Simulation summary

[MACE-MPA-0 (machine-learned potential)] Ga₄AlAs₄Sb (010) (space group Cm, no. 8), 4.1 Å film: E_surf = 0.5 J m-2
[MACE-MPA-0 (machine-learned potential)] CoCu (10-10) (space group P-3m1, no. 164), 4.4 Å film: E_surf = 1.8 J m-2
[PBE+D3(BJ)] InGa₃Se₃S (space group P3m1, no. 156), Pb on the In site (Pb_In), 1 in 4: cell length a = 3.819 angstrom, unit-cell edge length c = 16.07 angstrom, average of the 4 shortest interatomic distances from the doping site = 2.713 angstrom, ΔV/V (per-atom volumes) = 1.335 %
[WC] ZrGe2 (space group P21/m): electronic density of states near the Fermi level (within about 0.4 eV) = 0.273 states/eV per atom
[DFT (PBEsol)] SnSiO4 (space group Cmmm), Ga substituting for Sn, 1 in 4: energy of substitution = 0.6 eV
[HSEsol] GaAl2BN4 (space group Aem2): calculated energy gap = 4.1 eV
[DFT-LDA] pyrite PdSe₂: electronic density of states near the Fermi level (within about 0.4 eV) = 0.553 states/eV per atom
[PBE+D3] LaAgO₂ (space group R-3m, no. 166) (remark: doubtful: it includes the strain energy of another functional's geometry): formation energy per atom = -2.3 eV/atom